Calculated properties

According to MACE-MPA-0 (machine-learned potential), a neutral Ge vacancy (site 2 of 6) in Ge3Si (P-1) (32-atom cell, Si-rich) has an energy of formation of 1.80 eV.